{"compound": "a free-standing (-101) film of 10 cation layers cut from monoclinic (P21/c) HfO2", "system": "bare", "method": "r²SCAN+rVV10", "remark": "not checked against measurements", "mean nearest-neighbor cation–anion distance in cation layer 1 from the surface (two-face average) [Å]": 2.064, "mean nearest-neighbor cation–anion distance in cation layer 2 from the surface (two-face average) [Å]": 2.122, "mean nearest-neighbor cation–anion distance in cation layer 3 from the surface (two-face average) [Å]": 2.130, "mean nearest-neighbor cation–anion distance in cation layer 4 from the surface (two-face average) [Å]": 2.126, "mean nearest-neighbor cation–anion distance in cation layer 5 from the surface (two-face average) [Å]": 2.126}
{"compound": "a free-standing (001) film of 6 cation layers cut from tetragonal (P42/nmc) Hf0.5Zr0.5O2", "system": "indexed on a 3.6 × 3.6 × 5.2 Å cell, Hf and Zr in alternate planes, with 1 NH3 taken up on each face per 26 Å² cell", "method": "r²SCAN+rVV10", "remark": "not checked against measurements; the film left that phase as it relaxed, and what it became depends on the search", "mean nearest-neighbor cation–anion distance in cation layer 1 from the surface (two-face average) [Å]": 2.077, "mean nearest-neighbor cation–anion distance in cation layer 2 from the surface (two-face average) [Å]": 2.110, "mean nearest-neighbor cation–anion distance in cation layer 3 from the surface (two-face average) [Å]": 2.114}
{"compound": "freestanding ZrO2 membrane with (-111) faces and 10 cation layers, derived from the monoclinic P21/c polymorph", "system": "no adsorbates", "method": "r²SCAN+rVV10", "remark": "not checked against measurements", "mean nearest-neighbor cation–anion distance in cation layer 1 from the surface (two-face average) [Å]": 2.123, "mean nearest-neighbor cation–anion distance in cation layer 2 from the surface (two-face average) [Å]": 2.143, "mean nearest-neighbor cation–anion distance in cation layer 3 from the surface (two-face average) [Å]": 2.143, "mean nearest-neighbor cation–anion distance in cation layer 4 from the surface (two-face average) [Å]": 2.143, "mean nearest-neighbor cation–anion distance in cation layer 5 from the surface (two-face average) [Å]": 2.143}